Calculated properties

Formula & Space group & Case & Method & Remark & Formation energy [eV] \\
\hline
SrPd5 & P6/mmm & neutral Pd vacancy (8-fold site), 36-atom cell, Pd-rich & MACE-MPA-0 (machine-learned potential) & - & 1.29 \\
Ga4PAs3 & I-42m & neutral Ga-on-As antisite (site 1 of 2), 32-atom cell, from the pure elements & PBE+D3 & doubtful: it includes the strain energy of another functional's geometry & 1.81 \\